First-principles data

At the HISS level, hexagonal RhCu3Ga3 [P63/m, No. 176] shows an average DOS within approximately ±0.4 eV of the Fermi level of 0.274 states/eV per atom.

At the r²SCAN+rVV10 level, neutral antisite Co on the Mo sublattice in tetragonal Mo2CoNi [P4/mmm, No. 123] (32 atoms per supercell) shows an average DOS within approximately ±0.4 eV of the Fermi level of 0.752 states/eV per atom, a spin polarisation of the electronic states near the Fermi level of 13.64 %, a net spin magnetisation per cell of 9.103 μB and a largest on-site spin moment of 1.738 μB.

At the PBEsol level, neutral antisite Mn on the Ga sublattice in tetragonal MnCoGa2 [I4/mmm, No. 139] (32 atoms per supercell) shows an average DOS within approximately ±0.4 eV of the Fermi level of 0.735 states/eV per atom, a spin polarisation of the electronic states near the Fermi level of 2.23 %, a net spin magnetisation per cell of 3.709 μB and a largest on-site spin moment of 2.722 μB.

According to r2SCAN, neutral antisite Bi on the Ca sublattice (site 2 of 2) in rhombohedral Ca2SnBiO6 [R3, No. 146] (30 atoms per supercell) has an average DOS within approximately ±0.4 eV of the Fermi level of 0.094 states/eV per atom.

At the PBEsol level, neutral antisite Cu on the Ni sublattice (site 1 of 2) in monoclinic Ni2CuAl3 [P21/m, No. 11] (24 atoms per supercell) shows an average DOS within approximately ±0.4 eV of the Fermi level of 0.278 states/eV per atom.

According to r²SCAN+SOC, a neutral Ir vacancy in TiIrPt2 [P4/mmm] (32-atom cell) has an average DOS within approximately ±0.4 eV of the Fermi level of 0.471 states/eV per atom.

According to HSE06, a substitutional Pd impurity at the Cu site (site 2 of 2) in tetragonal Cu3Al [I4/mmm, No. 139] (4.17% Pd-doped) has an average DOS within approximately ±0.4 eV of the Fermi level of 0.230 states/eV per atom.

At the PBEsol level, a substitutional Zr impurity at the Hf site (site 3 of 3) in triclinic Hf5Ti2C7 [P-1, No. 2] (1/10 substitution) shows an average DOS within approximately ±0.4 eV of the Fermi level of 0.158 states/eV per atom.

At the HISS level, orthorhombic HfCu2Ni [Pmn21, No. 31] shows an average DOS within approximately ±0.4 eV of the Fermi level of 0.337 states/eV per atom.

According to optB88-vdW, monoclinic MoVS4 [C2/m, No. 12] has an average DOS within approximately ±0.4 eV of the Fermi level of 0.540 states/eV per atom.

According to SCAN+rVV10, Hf3Zr2WSi6C12 [P31m] has an average DOS within approximately ±0.4 eV of the Fermi level of 0.237 states/eV per atom.

At the HSE06 level, a neutral Pt interstitial in monoclinic Ba2Pt6SnGe [C2/m, No. 12] (30 atoms per supercell) shows an average DOS within approximately ±0.4 eV of the Fermi level of 0.296 states/eV per atom.

At the PBEsol level, a substitutional La impurity at the Ti site (site 6 of 6) in triclinic Ti5O9 [P-1, No. 2] (1/10 substitution) shows an average DOS within approximately ±0.4 eV of the Fermi level of 0.539 states/eV per atom, a net spin magnetisation per cell of 0.000 μB and a largest on-site spin moment of 0.000 μB.

According to rev-vdW-DF2, a neutral Pt monovacancy (site 2 of 3) in tetragonal Ca2Pt4Ga3Al [P-4m2, No. 115] (30 atoms per supercell) has an average DOS within approximately ±0.4 eV of the Fermi level of 0.454 states/eV per atom.

At the r2SCAN level, a neutral Ti monovacancy in cubic TiNi4Au [F-43m, No. 216] (24 atoms per supercell) shows an average DOS within approximately ±0.4 eV of the Fermi level of 0.981 states/eV per atom.

According to r2SCAN, a neutral N monovacancy (next to 2 Ni) in orthorhombic Ca2CoNiN2 [Pmmm, No. 47] (24 atoms per supercell) (remark: doubtful: the cells may be in different spin or electronic states, so their differences needn't come from the stated change) has an average DOS within approximately ±0.4 eV of the Fermi level of 0.496 states/eV per atom.

At the r2SCAN level, a neutral Y monovacancy in cubic Y2IrNi [Fm-3m, No. 225] (32 atoms per supercell) shows an average DOS within approximately ±0.4 eV of the Fermi level of 0.502 states/eV per atom.

At the GAM level, a substitutional Lu impurity at the Ba site in cubic Ba2CdReO6 [Fm-3m, No. 225] (1/8 substitution) shows an average DOS within approximately ±0.4 eV of the Fermi level of 0.361 states/eV per atom, a spin polarisation of the electronic states near the Fermi level of 84.97 %, a net spin magnetisation per cell of 5 μB and a largest on-site spin moment of 0.928 μB.

According to TM, a substitutional Zn impurity at the Pt site (4-fold site) in monoclinic Pd3Pt2NiGe3 [Pm, No. 6] (1/8 substitution) has an average DOS within approximately ±0.4 eV of the Fermi level of 0.214 states/eV per atom.

According to LDA, Mg5Zn3 [P63/mcm] has an average DOS within approximately ±0.4 eV of the Fermi level of 0.334 states/eV per atom.

At the r2SCAN level, monoclinic HfRh6Al5 [C2/m, No. 12] shows an average DOS within approximately ±0.4 eV of the Fermi level of 0.382 states/eV per atom.

According to LDA, monoclinic BaRu2O8 [C2/m, No. 12] has an average DOS within approximately ±0.4 eV of the Fermi level of 0.710 states/eV per atom, a spin polarisation of the electronic states near the Fermi level of 22.86 % and a largest on-site spin moment of 0.417 μB.

At the r2SCAN level, a substitutional Pb impurity at the Si site (4-fold site) in tetragonal Ca2MgPt4Si3 [P-4m2, No. 115] (1/12 substitution) shows an average DOS within approximately ±0.4 eV of the Fermi level of 0.465 states/eV per atom.

At the r²SCAN+SOC level, a substitutional Pt impurity at the Pd site in tetragonal LuPd2Si2 [I4/mmm, No. 139] (1/10 substitution) shows an average DOS within approximately ±0.4 eV of the Fermi level of 0.451 states/eV per atom.